{"compound": "ZB InP", "system": "Cu(In), charge state -2, free-carrier scattering neglected, defect concentration 1 × 10²⁰ cm⁻³", "method": "r2SCAN + T-matrix and Boltzmann transport", "remark": "this method missed its lab check on dopants that give free carriers; the defect's scattering is probably a little low; the change in the bonds probably reaches beyond the atoms calculated", "300 K lattice thermal conductivity with phonon MFPs boundary-limited to 20 nm [W m-1 K-1]": 4.22, "300 K lattice thermal conductivity with phonon MFPs boundary-limited to 100 nm [W m-1 K-1]": 10.3, "300 K lattice thermal conductivity with phonon MFPs boundary-limited to 1000 nm [W m-1 K-1]": 23.3}
{"compound": "monoclinic HfO2", "space_group": "P21/c", "system": "P on Hf's site, charge -1, P relaxed off the site, no free-carrier scattering, 1e20 defects/cm³, axes a < b < c", "method": "PBEsol (partly with r2SCAN force constants) + T-matrix and Boltzmann transport", "remark": "the same calculation in r2SCAN missed its lab check on dopants that give free carriers; the defect's scattering is probably a little low; the host's anharmonic force constants fit less well than usual", "lattice thermal conductivity along the a axis at 300 K [W m-1 K-1]": 11.1, "lattice thermal conductivity along the b axis at 300 K [W m-1 K-1]": 12.6, "lattice thermal conductivity perpendicular to the ab plane at 300 K [W m-1 K-1]": 9.59}
{"compound": "4H-SiC", "system": "S(C), 4H, C(h) site, neutral defects at 1×10²⁰ cm⁻³, directionally averaged", "method": "PBEsol (partly with r2SCAN force constants) + T-matrix and Boltzmann transport", "remark": "the same calculation in r2SCAN missed its lab check; from a small supercell, whose images affect the defect strongly", "κL (300 K, defect mass perturbation only) [W m-1 K-1]": 339, "LTC at 300 K with the defect modelled solely by changes in interatomic force constants [W m-1 K-1]": 243}
{"compound": "monoclinic Ga₂O₃", "system": "Si(Ga), +1 charge state, tetrahedrally coordinated Ga site, defect density 1×10^20 cm^-3, without phonon-carrier scattering, cell with b < c < a", "method": "HSE06 (partly with r2SCAN force constants) + T-matrix and Boltzmann transport", "remark": "the same calculation in r2SCAN missed its lab check on dopants that give free carriers; the defect's scattering is probably a little low", "lattice thermal conductivity along the a axis at 300 K [W m-1 K-1]": 11.2, "lattice thermal conductivity along the b axis at 300 K [W m-1 K-1]": 17.3, "lattice thermal conductivity perpendicular to the ab plane at 300 K [W m-1 K-1]": 15.0}
{"compound": "periclase (MgO)", "system": "C(O), q = +4, C relaxed off-site to a vacancy–interstitial-like geometry, no electron–phonon scattering, defect density 1e20 cm⁻³", "method": "HSE06 (partly with r2SCAN force constants) + T-matrix and Boltzmann transport", "remark": "the same calculation in r2SCAN missed its lab check on dopants that give free carriers", "κL (300 K, defect mass perturbation only) [W m-1 K-1]": 54.6}
{"compound": "ZnInGaO4", "space_group": "R3m", "system": "Na on Zn's site, ordered model, charge -1, no free-carrier scattering, 1e20 defects/cm³, averaged over directions", "method": "r2SCAN + T-matrix and Boltzmann transport", "remark": "this method missed its lab check on dopants that give free carriers; the defect's scattering is probably a little low; the change in the bonds probably reaches beyond the atoms calculated; the real, disordered material conducts heat much less well", "300 K lattice thermal conductivity with phonon MFPs boundary-limited to 20 nm [W m-1 K-1]": 5.39, "300 K lattice thermal conductivity with phonon MFPs boundary-limited to 100 nm [W m-1 K-1]": 9.50, "300 K lattice thermal conductivity with phonon MFPs boundary-limited to 1000 nm [W m-1 K-1]": 16.1}
{"compound": "α-Al₂O₃", "space_group": "R3̄c", "system": "Ge(Al), q = -1, without phonon-carrier scattering, orientational average", "method": "PBEsol (partly with r2SCAN force constants) + T-matrix and Boltzmann transport", "remark": "the same calculation in r2SCAN missed its lab check on dopants that give free carriers; the defect's scattering is probably a little low", "kL (300 K, defect conc. 1e17 cm⁻³) [W m-1 K-1]": 36.4, "lattice thermal conductivity at 300 K for a defect concentration of 1 × 10¹⁸ cm⁻³ [W m-1 K-1]": 36.2, "300 K lattice thermal conductivity at a defect density of 1E19 cm-3 [W m-1 K-1]": 34.6, "phonon thermal conductivity at 300 K and a defect density of 1 × 10²⁰ cm⁻³ [W m-1 K-1]": 26.7, "kL (300 K, defect conc. 1e21 cm⁻³) [W m-1 K-1]": 13.5}
{"compound": "cubic BAs", "system": "Taᵢ, charge state +1, free-carrier scattering neglected, defect concentration 1 × 10²⁰ cm⁻³", "method": "r2SCAN + T-matrix and Boltzmann transport", "remark": "this method missed its lab check on dopants that give free carriers", "300 K lattice thermal conductivity with phonon MFPs boundary-limited to 20 nm [W m-1 K-1]": 13.0, "300 K lattice thermal conductivity with phonon MFPs boundary-limited to 100 nm [W m-1 K-1]": 23.1, "300 K lattice thermal conductivity with phonon MFPs boundary-limited to 1000 nm [W m-1 K-1]": 32.3}
{"compound": "zinc-blende GaAs", "space_group": "F4̄3m", "system": "Hf(Ga), charge state +1, free-carrier scattering neglected, defect concentration 1 × 10²⁰ cm⁻³", "method": "PBEsol (partly with r2SCAN force constants) + T-matrix and Boltzmann transport", "remark": "the same calculation in r2SCAN missed its lab check on dopants that give free carriers; the defect's scattering is probably a little low; from a small supercell, whose images affect the defect strongly", "300 K lattice thermal conductivity with phonon MFPs boundary-limited to 20 nm [W m-1 K-1]": 4.54, "300 K lattice thermal conductivity with phonon MFPs boundary-limited to 100 nm [W m-1 K-1]": 8.06, "300 K lattice thermal conductivity with phonon MFPs boundary-limited to 1000 nm [W m-1 K-1]": 12.7}
{"compound": "zinc-blende GeSi", "space_group": "F4̄3m", "system": "Ge-site vanadium, ordered structure, charge state -1, 2 unpaired electrons, free-carrier scattering neglected, defect concentration 1 × 10²⁰ cm⁻³", "method": "r2SCAN + T-matrix and Boltzmann transport", "remark": "this method missed its lab check on dopants that give free carriers; leaves out scattering by the defect's spin or reorientation; the real, disordered material conducts heat much less well", "300 K lattice thermal conductivity with phonon MFPs boundary-limited to 20 nm [W m-1 K-1]": 8.04, "300 K lattice thermal conductivity with phonon MFPs boundary-limited to 100 nm [W m-1 K-1]": 17.0, "300 K lattice thermal conductivity with phonon MFPs boundary-limited to 1000 nm [W m-1 K-1]": 31.8}
{"compound": "zinc-blende AlP", "space_group": "F4̄3m", "system": "F(P), neutral charge state, relaxed off-site F, interstitial-vacancy-like configuration", "method": "r2SCAN + T-matrix and Boltzmann transport", "remark": "this method missed its lab check", "kL (300 K, defect conc. 1e17 cm⁻³) [W m-1 K-1]": 106, "lattice thermal conductivity at 300 K for a defect concentration of 1 × 10¹⁸ cm⁻³ [W m-1 K-1]": 103, "300 K lattice thermal conductivity at a defect density of 1E19 cm-3 [W m-1 K-1]": 86.4, "phonon thermal conductivity at 300 K and a defect density of 1 × 10²⁰ cm⁻³ [W m-1 K-1]": 42.9, "kL (300 K, defect conc. 1e21 cm⁻³) [W m-1 K-1]": 15.4}
{"compound": "rutile SnO₂", "system": "Hᵢ, charge state +1, free-carrier scattering neglected, defect concentration 1 × 10²⁰ cm⁻³", "method": "PBEsol (partly with r2SCAN force constants) + T-matrix and Boltzmann transport", "remark": "the same calculation in r2SCAN missed its lab check on dopants that give free carriers; the defect's scattering is probably a little low", "phonon thermal conductivity normal to the c-axis at 300 K [W m-1 K-1]": 29.3, "lattice thermal conductivity along the c axis at 300 K [W m-1 K-1]": 42.7}
{"compound": "w-AlN", "system": "Ti(Al), neutral spin-1/2 defects at 1×10²⁰ cm⁻³, direction-averaged", "method": "HSE06 (partly with r2SCAN force constants) + T-matrix and Boltzmann transport", "remark": "the same calculation in r2SCAN missed its lab check; leaves out scattering by the defect's spin or reorientation", "κL (300 K, defect mass perturbation only) [W m-1 K-1]": 256, "LTC at 300 K with the defect modelled solely by changes in interatomic force constants [W m-1 K-1]": 219}
{"compound": "wurtzite GaN", "space_group": "P6₃mc", "system": "Cl(N), charge state +2, free-carrier scattering neglected, defect concentration 1 × 10²⁰ cm⁻³", "method": "r2SCAN + T-matrix and Boltzmann transport", "remark": "this method missed its lab check on dopants that give free carriers; the defect's scattering is probably a little low", "phonon thermal conductivity normal to the c-axis at 300 K [W m-1 K-1]": 121, "lattice thermal conductivity along the c axis at 300 K [W m-1 K-1]": 118}
{"compound": "diamond cubic Si", "space_group": "Fd-3m", "system": "Se on Si's site, charge +1, 1 unpaired electron, no free-carrier scattering, 1e20 defects/cm³", "method": "HSE06 (partly with r2SCAN force constants) + T-matrix and Boltzmann transport", "remark": "the same calculation in r2SCAN missed its lab check on dopants that give free carriers; leaves out scattering by the defect's spin or reorientation; from a small supercell, whose images affect the defect strongly", "κL (300 K, defect mass perturbation only) [W m-1 K-1]": 104, "LTC at 300 K with the defect modelled solely by changes in interatomic force constants [W m-1 K-1]": 96.0}
{"compound": "beta-Si₃N₄", "system": "Ge(Si), q = -2, Ge relaxed off-site to a vacancy–interstitial-like geometry, no electron–phonon scattering, defect density 1e20 cm⁻³", "method": "HSE06 (partly with r2SCAN force constants) + T-matrix and Boltzmann transport", "remark": "the same calculation in r2SCAN missed its lab check on dopants that give free carriers; the defect's scattering is probably a little low; may not be converged in the phonon mesh; this method makes the pure crystal's conductivity far too high", "phonon thermal conductivity normal to the c-axis at 300 K [W m-1 K-1]": 63.3, "lattice thermal conductivity along the c axis at 300 K [W m-1 K-1]": 109}
{"compound": "zinc-blende AlAs", "space_group": "F-43m", "system": "O on As's site, charge +1, O relaxed off the site, no free-carrier scattering, 1e20 defects/cm³", "method": "r2SCAN + T-matrix and Boltzmann transport", "remark": "this method missed its lab check on dopants that give free carriers; the defect's scattering is probably a little low", "LTC at 300 K with the defect modelled solely by changes in interatomic force constants [W m-1 K-1]": 32.8}
{"compound": "c-In₂O₃", "system": "Cr(In), C2-symmetric In site, charge +1, 2 unpaired electrons, no free-carrier scattering, 1e20 defects/cm³", "method": "PBEsol (partly with r2SCAN force constants) + T-matrix and Boltzmann transport", "remark": "the same calculation in r2SCAN missed its lab check on dopants that give free carriers; the defect's scattering is probably a little low; leaves out scattering by the defect's spin or reorientation", "LTC at 300 K with the defect modelled solely by changes in interatomic force constants [W m-1 K-1]": 12.0}
{"compound": "c-BN", "system": "Hf(B), charge state +1, free-carrier scattering neglected, defect concentration 1 × 10²⁰ cm⁻³", "method": "r2SCAN + T-matrix and Boltzmann transport", "remark": "this method missed its lab check on dopants that give free carriers; the defect's scattering is probably a little low", "300 K lattice thermal conductivity with phonon MFPs boundary-limited to 20 nm [W m-1 K-1]": 54.6, "300 K lattice thermal conductivity with phonon MFPs boundary-limited to 100 nm [W m-1 K-1]": 127, "300 K lattice thermal conductivity with phonon MFPs boundary-limited to 1000 nm [W m-1 K-1]": 199}
{"compound": "C", "space_group": "Fd3̄m", "system": "Na(C), neutral defect with 3 unpaired electrons, concentration 1 × 10²⁰ cm⁻³", "method": "PBEsol (partly with r2SCAN force constants) + T-matrix and Boltzmann transport", "remark": "the same calculation in r2SCAN missed its lab check; leaves out scattering by the defect's spin or reorientation; from a small supercell, whose images affect the defect strongly; rough, as a distortion around the defect is nearly unstable", "κL (300 K, defect mass perturbation only) [W m-1 K-1]": 1310, "LTC at 300 K with the defect modelled solely by changes in interatomic force constants [W m-1 K-1]": 584}
{"compound": "zinc-blende InAs", "space_group": "F4̄3m", "system": "Mg(In), defect charge -1, carrier-phonon scattering not included", "method": "PBEsol (partly with r2SCAN force constants) + T-matrix and Boltzmann transport", "remark": "the same calculation in r2SCAN missed its lab check on dopants that give free carriers; the defect's scattering is probably a little low; the change in the bonds probably reaches beyond the atoms calculated; the host's gap nearly or wholly closes in this functional", "kL (300 K, defect conc. 1e17 cm⁻³) [W m-1 K-1]": 20.8, "lattice thermal conductivity at 300 K for a defect concentration of 1 × 10¹⁸ cm⁻³ [W m-1 K-1]": 20.7, "300 K lattice thermal conductivity at a defect density of 1E19 cm-3 [W m-1 K-1]": 19.7, "phonon thermal conductivity at 300 K and a defect density of 1 × 10²⁰ cm⁻³ [W m-1 K-1]": 14.8, "kL (300 K, defect conc. 1e21 cm⁻³) [W m-1 K-1]": 7.17}
{"compound": "wurtzite BeO", "space_group": "P63mc", "system": "Sb on Be's site, charge +1, no free-carrier scattering, 1e20 defects/cm³, averaged over directions", "method": "HSE06 (partly with r2SCAN force constants) + T-matrix and Boltzmann transport", "remark": "the same calculation in r2SCAN missed its lab check on dopants that give free carriers; the defect's scattering is probably a little low", "LTC at 300 K with the defect modelled solely by changes in interatomic force constants [W m-1 K-1]": 124}